According to r2SCAN+rVV10, I4/mcm Ta2B(101) on Pm-3m CsHgF3(100) (remark: this method failed a lab check: work of separation) has an interfacial work of separation of 4.27 J m-2.
According to r²SCAN, TaGe2 deposited on AlGaAs2(001) has an interface energy of 1.21 J m-2.
According to r²SCAN, Ti5Si3 deposited on Si(111), with Al segregated at the interface has an interface energy of 0.95 J m-2.
According to r2SCAN with HSE06 band edges, WNi4 deposited on Ga2AsSb(110) (remark: this method failed its lab check) has an electron Schottky barrier of 0.17 eV and a hole Schottky barrier of 0.24 eV.
At the r2SCAN+rVV10 with HSE06 band edges level, Rh(111) on TiO2-ended BaTiO3(001) (cubic perovskite structure) shows an electron Schottky barrier of 0.30 eV.
At the r2SCAN+rVV10 level, the Nb2CS2/monolayer SnSe2 junction shows an unrelaxed separation energy per unit area of 0.266 J m-2, an interfacial separation d_int of 3.329 Å, a work function Φ of the contact of 5.805 eV and a vacuum level (VL) shift due to the added sheet of -0.123 eV.
At the HSE06 + SOC level, Hg0.125Mg0.875S0.9375Se0.0625/GaAs on GaAs(110) (remark: this method failed a lab check: barrier for electrons) shows a CBO (GaAs − Hg0.125Mg0.875S0.9375Se0.0625) of -0.038 eV.
According to r2SCAN+rVV10, the CdCN2(11-20)/hexagonal MoS2(0001) interface has an interfacial work of separation of 0.37 J m-2, a shortest nearest-neighbor distance across the interface of 2.94 Å and an interface dipole potential step ΔV of 0.16 eV.
At the r²SCAN level, As-doped NiSi(100)/Si(111) interface (As on Si site) (areal density 0.65 × 10¹⁴ cm⁻²) (remark: a nearly equal site gives another shift; an idealized interface; this method failed its lab check) shows a dopant-induced shift of the electron Schottky barrier of -0.02 eV.
At the dielectric-dependent PBE0 level, the amorphous ZrO2/Ge interface (remark: a learned potential made the glass; this method failed its lab check) shows a calculated band-gap energy of the gate insulator of 5.448 eV.
According to r2SCAN+rVV10, Fm-3m VH2(111) on P-3m1 Mg3Nb6O11(0001) has a shortest nearest-neighbor distance across the interface of 2.01 Å and an interface dipole potential step ΔV of 1.17 eV.
According to r2SCAN+rVV10, the TiSi(210)/TiSi2(010) [Cmcm] interface has an interfacial work of separation of 3.17 J m-2, a shortest nearest-neighbor distance across the interface of 2.40 Å and a ΔΦ (TiSi relative to TiSi2) of 0.53 eV.
According to r2SCAN with hybrid band edges, the amorphous AlO1.29N0.14/monolayer WSe2 interface (remark: a learned potential made the glass; this method failed its lab check) has an electron barrier height of 1.203 eV and a hole barrier height of 3.514 eV.
According to r2SCAN+rVV10, P4/nmm SnO(001) on F-43m ScNiSb(100) has an interfacial work of separation of 0.95 J m-2, a shortest nearest-neighbor distance across the interface of 2.52 Å and an interface dipole potential step ΔV of 0.01 eV.
At the r2SCAN+rVV10 level, Pm-3m LaAlO3(110) on R-3 ZnSnF6(01-12) shows an interfacial work of separation of 1.41 J m-2, a shortest nearest-neighbor distance across the interface of 1.89 Å and an interface dipole potential step ΔV of -1.52 eV.
At the r2SCAN with hybrid band edges level, the amorphous Si0.7B0.3O0.41N0.96/4H-SiC interface (remark: a learned potential made the glass) shows a hole barrier height of 0.428 eV.